* PuBiCs₂O₆ (space group Fm3̄m): hybrid DFT (HSE06) theoretical least direct gap 2.52 eV
* Sc₂K₂As₂O (space group I4/mmm): hybrid DFT (HSE06) theoretical least direct gap 0.74 eV, theoretical band gap with spin-orbit coupling 0.59 eV, theoretical least direct gap with spin-orbit coupling 0.68 eV
* InK₂Cl₄F (space group P4/mmm): hybrid DFT (HSE06) theoretical least direct gap 4.91 eV, theoretical band gap with spin-orbit coupling 4.86 eV
* BaMgSnAs2 (space group Cmc21): hybrid DFT (HSE06) theoretical least direct gap 1.56 eV, theoretical band gap with spin-orbit coupling 1.17 eV, theoretical least direct gap with spin-orbit coupling 1.51 eV
* V2O2(AsO4) (space group P212121): hybrid DFT (HSE06) theoretical least direct gap 2.34 eV
* α-PbO2-type MnF₂: r²SCAN+U theoretical least direct gap 3.88 eV; vs lab value: MnF2 (rutile, P42/mnm): band gap = 9.0 eV
* C₃H₆K₂N₁₀O₄ (space group P1̄): hybrid DFT (HSE06) theoretical least direct gap 4.10 eV, theoretical band gap with spin-orbit coupling 4.08 eV
* TiAlLa₃S₇ (space group P6₃): hybrid DFT (HSE06) theoretical least direct gap 1.30 eV